With GGA-PBEsol, we obtain for a gallium-for-cadmium substitution in CdLaLiP2 (space group Pmmm) (16.7% Ga-doped) a density of states N(E) averaged over approximately EF ± 0.4 eV of 0.290 states/eV per atom. Calculations on a neutral C interstitial in La2C3 (space group I-43d) (40-atom cell) with r2SCAN+D3(BJ) yield a density of states N(E) averaged over approximately EF ± 0.4 eV of 0.476 states/eV per atom.